Computed values

When the vacancy-mediated Ta self-diffusion jump in cubic Ta (Im-3m) (2.86 Å jump with fractional vector 0.5, 0.5, 0.5) is calculated with PBEsol + a wind-force scattering model (remark: the same calculation in r2SCAN missed its lab check; its sign is often wrong in transition metals), the K (= Z*w·ρ, j ∥ jump direction, negative along the electron flow) is 105 μΩ cm. When the reaction O-H* + BuCN → O-(BuCN·H)* (BuCN = pentanenitrile) on amorphous HfO2 surface with an OH density of 6.7 nm⁻² (1.19 nm² cell) is calculated with HSE06-D3(BJ)//r2SCAN+rVV10 (remark: r2SCAN+rVV10 missed its lab check on barriers; one patch of a glass that a learned potential made), the activation barrier from the adsorbed state is 1.39 eV and the ΔE‡ relative to the separated reactants is 0.16 eV. When the Ta_Si defect in Si (charge +1, Ta relaxed off the site) is calculated with r²SCAN, the on-site force constant of Ta along the softest direction is 6.1 eV/Å², the Ta self-force constant in the principal direction of intermediate stiffness is 19.6 eV/Å² and the largest eigenvalue of the on-site force-constant matrix of Ta is 19.6 eV/Å². When an O atom (in a molecule with no bond to the surface; bonded to H and C; accepting 2 H bonds from O, donating an H bond to O) of intact adsorbed MeOH on α-cristobalite SiO2 (101) with silanol number αOH = 4.9 nm⁻² (single silanols) (coverage 0.61 per nm²) is calculated with r2SCAN ΔSCF on r2SCAN+rVV10 geometries (remark: not checked against measurements), the O 1s core-level shift (CLS) with respect to O bonded to H and C in gas-phase MeOH is 0.02 eV, the initial-state part of the O 1s shift (relative to O bonded to H and C in gaseous MeOH) is 1.36 eV and the final-state (screening) part of the O 1s shift (relative to O bonded to H and C in gaseous MeOH) is -1.34 eV. We ran r2SCAN+rVV10 on wurtzite Al0.67Sc0.33N doped with 16.7% Lu on the cation sites (stress-free, one quasi-random Al24Sc16Lu8N48 cell, uniform polarization reversal through the layered hexagonal structure) and found that its cell volume per cation at the saddle point is 23.77 Å^3, its ratio of lattice constants c/a at the transition state is 1.259 and its computed energy band gap (at the transition state) is 1.37 eV. When interstitial oxygen in amorphous indium zinc oxide (In:Zn = 2:1) (at a site where it rests at charge 0 as a peroxide ion, with O bonded to In at 2.07 Å, In at 2.37 Å, and O bonded to Zn at 2.02 Å, In at 2.26 Å, In at 2.28 Å) is calculated with HSE (remark: a learned potential made the glass; not checked against measurements, and a related check on crystals missed; one site in one model; includes a lasting rearrangement of the glass), the charge-state transition level (0/2-) referenced to the VBM is 1.07 eV. When the aqueous oxidation of the Si-Si bond of Si(OH)3-SiH2BH3⁻ (a cluster model of boron-doped silicon) by H2O2 (3 further explicit waters, etchant at 1 mol/L, an alternative to the lowest path found, one-step oxidation) is calculated with PBE0-D3(BJ)/SMD//B3LYP-D4 (remark: this method missed its lab check), the activation free energy at 25 °C (largest rise from the reactants or any earlier minimum) is 109.1 kJ/mol. We ran RPBE ΔSCF on r2SCAN+rVV10 geometries on a surface Ru atom (bonded to 3 H and 9 Ru, and to Co of the adsorbate; level with the adsorbate-free surface's top heavy atom) beside reacted Co(CO)3(NO) (turned into C3HCoNO4 (with H from the slab, on H and Ru)) on H_fcc/Ru(0001) at θ_H = 1 (coverage 0.99 per nm²) (remark: its lab check passed, but had no case like this; other products may be lower) and found that its EB(Ru 3d5/2) (EF = 0, calibrated to one experimental line) is 279.74 eV and its Ru 3d5/2 chemical shift referenced to the substrate's own Ru 3d5/2 line is -0.26 eV. We ran CCSD(T)//ωB97X-D3(BJ) on the gas-phase dissociative electron attachment e⁻ + BCl2(OiPr) → BCl(OiPr)⁻ (as loosely held pieces) + Cl (remark: not checked against measurements) and found that its 0 K thermochemical limit for the reaction is 3.88 eV. When a C atom (bonded to 2 H and O) of gaseous formaldehyde (HCHO) (isolated molecule) is calculated with r2SCAN ΔSCF on r2SCAN+rVV10 geometries, the binding energy Eb of the carbon 1s level with respect to the vacuum level on a scale anchored to one measured peak is 294.64 eV, the shift in C 1s core ionisation energy relative to carbon attached to 4 H in CH4 gas is 3.80 eV, the initial-state part of BE(C 1s) − BE(1s of C bonded to 4 H in CH4 gas) is 3.41 eV and the final-state term of ΔBE(C 1s) vs. gas-phase CH4 (reference C bonded to 4 H) is 0.39 eV. We ran HSE06 on r2SCAN geometries on an added Co atom in a-HfO2 (charge +1, Fermi level at mid-gap, mean over cells' lowest sites) (remark: not checked against measurements; a learned potential made the glass) and found that its solution energy with a gas-phase Co atom as reference is -2.91 eV. We ran HSE on interstitial H near the interface of amorphous HfO2 on amorphous In2O3 (6.8 Å into the amorphous In2O3 from interface 2, bonded to 1 O at charge +1, bonded to 2 In at charge -1) (remark: one site in one model; one charge is only metastable; its depth differs with its charge; this method missed its lab check) and found that its thermodynamic transition level ε(+1/-1) relative to the valence band maximum of amorphous In2O3 is 3.86 eV, its trap depth below the conduction band of amorphous In2O3, +1/-1 transition is -1.82 eV, its thermodynamic transition level ε(+1/-1) relative to the valence band maximum of amorphous HfO2 is 3.97 eV and its trap depth below the conduction band of amorphous HfO2, +1/-1 transition is 1.59 eV. When V_O near the interface of amorphous HfO2 deposited on monolayer WS2 (1.1 Å into the amorphous HfO2 from interface 1, total charge +1, reaction: H in the O vacancy → the vacancy + H on a nearby anion) is calculated with HSE06+D3(BJ) (remark: one path at one site in one model; not checked against measurements), the Ea (forward) is 2.90 eV, the reverse energy barrier is 0.65 eV and the total-energy change from initial to final state is 2.25 eV. We ran r2SCAN-D4//ωB97X-D3(BJ) on the addition channel of the gas-phase WO2Cl2 + HCl reaction leading to WO(OH)Cl3 (remark: not checked against measurements; part of the path wasn't followed, so the barrier may be higher) and found that its activation enthalpy ΔH‡ at 298 K for the singlet pathway from isolated reactants is 21.6 kJ/mol. We ran r²SCAN on a Ga atom (bonded to 4 O and 1 H; to 4 O without the defect; 1.88 Å from the defect) at interstitial H (charge -1; as H on metal; nearest metals In at 1.8 Å, Ga at 1.9 Å, Ga at 2.5 Å, Ga at 2.8 Å and In at 3.8 Å) in amorphous InGaZnO4 (cooled at 3 K/ps) (remark: not checked against measurements; a learned potential made the glass; usually not the lowest form at this charge; includes a lasting rearrangement of the glass; without the cell's charged background, about 0.2 eV higher per unit of positive charge; with the core hole its sign may differ) and found that its initial-state gallium 1s core-electron binding energy minus its mean value in the film without defects is 0.29 eV and its Ga 1s binding energy shift without final-state effects, relative to the same atom in the absence of the defect is -0.28 eV. When the reaction H(g) → H(surface) on wurtzite ZnO(10-10) slab with 1.5 hydrogen atoms adsorbed per square nanometer of its initially bare face (1.34 nm² cell) is calculated with RPBE//r2SCAN+rVV10 (remark: not checked against measurements), the coverage-averaged reaction energy, 0 → this coverage is -2.49 eV. When the gas-phase bond fission of ReBr5 yielding ReBr4 + Br is calculated with PBE0-D3(BJ)//ωB97X-D3(BJ) (remark: not checked against measurements), the energy required to break the bond at T = 0 K is 2.12 eV. When In2O3:Zr (Ia-3, [Zr] = 9.5×10²⁰ cm⁻³, 3.12% of In sites) (periodic array of neutral dopants, site beside 6 O, at the undoped r2SCAN lattice, site symmetry 2, no spin-orbit coupling) is calculated with r²SCAN (remark: the same calculation in HSE06 missed its lab check; another form is close in energy, and other methods may prefer it), the computed band gap change of the undoped host at the same electron concentration in a jellium background is -0.020 eV, the optical band gap widening (undoped host, same electron concentration, jellium background) is 1.206 eV, the electron optical mass in the jellium-doped pure host at equal carrier density is 0.388 m0 and the unscreened plasma energy ħω_p of the undoped host at the same electron density in jellium is 1.84 eV. We ran r2SCAN with HSE06 band edges on the H_i defect in triclinic HfZrO4 (P-1) (an ordered alloy) (remark: a lower state may be missing; the host's gap may be too narrow) and found that its charge-state transition level (+/-) referenced to the VBM is 3.90 eV and its charge-state transition level (+/-) under the CBM is 1.48 eV. When AlHF(ads) → AlF(ads) + H(ads) on the Ir(111) surface is calculated with rev-vdW-DF2 (remark: this method missed its lab check; a bond is so stretched that an adsorbate may be little more than its pieces; no saddle was found on the path), the energy barrier of the proposed pathway from the adsorbed reactant is 0.16 eV. When a (10-11) slab of hexagonal Ti5Si3 (P63/mcm) (outer planes as cut: Si/Ti/TiSi/Ti at depths of 0.0/0.1/0.4/0.8 Å) is calculated with r2SCAN+rVV10//rev-vdW-DF2 (remark: not checked against measurements), the E_vac − EF is 3.81 eV. Experiment gives Ti5Si3 (P63/mcm) a work function of 3.71 eV. We ran r2SCAN+rVV10 on a W atom (in C12H31N4W; bonded to 4 N, and to O of the surface) of reacted W(NtBu)2(NMe2)2 (turned into C12H31N4W (with H from the slab, on O)) on OH-terminated amorphous Al2O3 (7.2 OH nm⁻²) (coverage 0.45 per nm²) (remark: one small patch, and a learned potential made the glass; the surface is metastable, as it has a lower form; other products may be lower) and found that its min. W-N bond distance is 1.76 Å, its distance from W to its farthest bonded N neighbor is 2.23 Å, its W–O(surf) bond length is 2.15 Å and its vertical position with respect to the top non-H surface atom prior to adsorption is 1.3 Å. When Au/1H-MoS2 monolayer with one upper-face S monovacancy (one Au atom, no substrate) (where it lands from above) is calculated with r2SCAN+rVV10 (remark: this method missed its lab check), the height relative to the layer mid-plane (negative below) is 1.95 Å. We ran LAK + defect scattering theory on the Os_Mo defect in cubic Mo (Im-3m) and found that its residual resistivity per atomic percent in the dilute limit is 1.46 μΩ cm per at.%. We ran r2SCAN ΔSCF on an O atom (bonded to 1 Si at 1.64 Å and 2 Al at 1.82 to 1.95 Å; bonded to the added Si; 3.9 Å into the amorphous Al2O3 from the electrode's outer plane) at Si on Al's site (2.9 Å into the amorphous Al2O3 from the electrode's outer plane) in a stack of sandwich of non-crystalline Al2O3 between molybdenum (110) slabs enriched in oxygen by 6.2 atoms per nm² (remark: atoms' shifts narrowly missed their lab check; one small model of the interface; the stack has a lower, rebuilt form; includes a wider rearrangement of the stack; the shift's zero is unsure by a few tenths of an eV) and found that its O 1s XPS peak shift toward higher binding energy relative to the mean line of defect-free a-Al2O3 at 3–5.5 Å from the metal is 1.69 eV. We ran r2SCAN ΔSCF on an In atom (with a share of the trapped electrons; neighbours O at 2.15, 2.21, 2.24 and 2.26 Å; nearest metal Zn at 2.72 Å; 4.64 Å from the defect) at an O vacancy holding one H (charge -1; as H on metal; the missing O was bonded to 1 In, 1 Ga and 2 Zn; nearest metals Zn at 1.9 Å, Ga at 1.9 Å, In at 2.2 Å, Zn at 2.3 Å and Zn at 3.4 Å) in amorphous oxide with a metal composition of In:Ga:Zn = 5:1:6 (remark: not checked against measurements; a learned potential made the glass; it may ionize in a larger cell; metals trap two of the electrons, and in HSE06 such forms are almost never as stable as charge +1; without the cell's charged background, about 0.2 eV higher per unit of positive charge) and found that its In 3d binding energy relative to the average for indium in the defect-free film is -0.59 eV. When Zn on B's site in BN (F-43m) (charge -1) is calculated with GGA-PBEsol, the Zn-N bond length (4 nearest N atoms) is 1.81 Å and the Zn–N bond-stretching stiffness for each of the 4 N atoms closest to Zn is 19.0 eV/Å². We ran GGA-PBEsol on a single Cu adatom on C2/m CuAl(20-1) with mixed Al/Cu termination (ideal cut, cell with β = 125°) (remark: not checked against measurements; a lower form of the defect may exist; another, rearranged cut of this plane is lower; this ideal face wouldn't be stable in equilibrium) and found that its effective energy of formation at 300 °C with respect to the bulk stoichiometric crystal is 0.23 eV. When the metathesis reaction SiCl(CH3)3 + BH3 → SiH(CH3)3 + BH2Cl in the gas phase is calculated with r2SCAN-D4//ωB97X-D3(BJ) (remark: not checked against measurements), the ΔHr(T = 298 K) is 13.1 kJ/mol. We ran ωB97M-V//ωB97X-D3(BJ) on the gas-phase dissociation AlMe2(NSi2H6)⁺ → AlMe(NSi2H6) + CH3⁺ (remark: not checked against measurements) and found that its dissociation energy D_0 is 4.59 eV. We ran r2SCAN+rVV10 on polar orthorhombic (Pca21) Hf0.5Zr0.5O2 with Sn on 12.5% of the cation sites (stress-free, one quasi-random Hf14Zr14Sn4O64 cell) and found that its average clamped static dielectric constant is 22.9, its κ along the long axis a (static, fixed strain) is 19.2, its clamped static relative permittivity along b is 24.2 and its εcc(0) at fixed strain, c being the polar axis is 25.4. When tetragonal (P42/nmc) ZrO2 with N on 3.12% of the anion sites and F on 3.12% of the anion sites (stress-free, Zr32O60N2F2 cell) is calculated with LDA (remark: not checked against measurements), the smallest of the three pseudocubic lattice parameters is 5.041 Å, the intermediate pseudocubic lattice parameter is 5.041 Å and the longest pseudocubic lattice parameter is 5.119 Å.